[r2SCAN] Mg3WN3 (Cmcm): DOS at EF = 0.037 per eV per atom
[GW (G₀W₀@r2SCAN)] Sr2Nb2O7 (Cmcm): computed minimum vertical gap between the valence and conduction bands = 4.22 eV, quasiparticle residue at the top of the valence band = 0.75, quasiparticle weight at the conduction band minimum = 0.79, computed band gap with SOC = 4.20 eV, computed minimum direct band gap with spin-orbit coupling = 4.22 eV; vs experiment: Sr2Nb2O7 (layered perovskite, Cmc21): band gap 4.0 eV
[r2SCAN] Ni2Pd5Au2 (P-1): number of 3d electrons per nickel atom in filled states = 8.6, mean energy of the filled nickel 3d states measured from the Fermi level = -2.21 eV, number of 4d electrons per palladium atom in filled states = 9.4, mean energy of the filled palladium 4d states measured from the Fermi level = -2.56 eV, number of 5d electrons per gold atom in filled states = 9.7, mean energy of the filled gold 5d states measured from the Fermi level = -4.31 eV
[r2SCAN] K3HoV2O8 (P-3m1): electron effective mass = 1.80 mₑ
[r2SCAN] La2RuIr3Ge4 (P-4m2): interband part of Im ε(ω) at a photon energy of 0.5 eV = 46, interband part of Im ε(ω) at a photon energy of 0.75 eV = 33, interband part of Im ε(ω) at a photon energy of 1 eV = 34, interband part of Im ε(ω) at a photon energy of 1.25 eV = 25, interband part of Im ε(ω) at a photon energy of 1.5 eV = 22, interband part of Im ε(ω) at a photon energy of 2 eV = 17
[HSE06] Sr2BiScO6 (P2_1/c): computed minimum vertical gap between the valence and conduction bands = 3.80 eV, computed band gap with SOC = 3.73 eV, computed minimum direct band gap with spin-orbit coupling = 3.84 eV
[r2SCAN+rVV10 shifted to the HSE06 gap] UO2(OH)2 (Cmce): absorption threshold for vertical transitions at α = 1 μm⁻¹ = 4.32 eV, computed energy difference ΔE (absorption onset minus band gap) = 0.41 eV, absorption threshold for vertical transitions at α = 10 μm⁻¹ = 4.59 eV, 589 nm absorption coefficient due to k-conserving transitions = 0.00 per μm, ideal solar cell efficiency for a 0.5 μm thick absorber with direct absorption only = 0.0 %
[r2SCAN+U+rVV10] Li2SnVBr6 (R3): energy above the convex hull = 50 meV per atom, density = 4.25 g/cm3, SOC-corrected formation energy = -1.250 eV per atom